DFT results

When CH₃O on Ru(0001) is calculated with rev-vdW-DF2, the shortest interfacial O–Ru bond, adsorbate O to surface Ru is 2.15 angstrom, the intra-adsorbate C–H bond length is 1.10 angstrom and the intra-adsorbate C–O bond length is 1.44 angstrom.
When SiI2OC(CH3)(CHC(CH3)(O)) adsorbed on Ru/Si-terminated CsCl-type RuSi(110) is calculated with rev-vdW-DF2, the shortest interfacial O–Ru bond, adsorbate O to surface Ru is 2.17 angstrom, the shortest interfacial C–Ru bond, adsorbate C to surface Ru is 2.20 angstrom, the shortest interfacial Si–Ru bond, adsorbate Si to surface Ru is 2.34 angstrom, the shortest interfacial I–Ru bond, adsorbate I to surface Ru is 2.81 angstrom, the r_max(C–C), adsorbate-internal bonds is 1.51 angstrom and the longest C-O bond length in the adsorbate is 1.39 angstrom.
We ran r2SCAN+rVV10 on phenol adsorbed on bare RuAl(110) (coverage 1.00 per nm², intact) and found that its closest bonding distance of adsorbate O to surface Ru is 2.45 angstrom, its closest bonding distance of adsorbate C to surface Al is 2.33 angstrom, its closest bonding distance of adsorbate C to surface Ru is 2.18 angstrom, its largest C-C bond length change, adsorbed minus free molecule is 0.082 angstrom, its largest-magnitude change in C-H bond length on adsorption (signed) is 0.013 angstrom and its largest-magnitude change in O-H bond length on adsorption (signed) is 0.011 angstrom.